Compound; Symmetry; Theory; Frequency of the lowest Γ-point optical mode (negative values denote imaginary frequencies) [cm^-1]
ordered Sn₀.₅Si₀.₅O₂; F4̄3m; rigid-ion Morse (force field); 76.59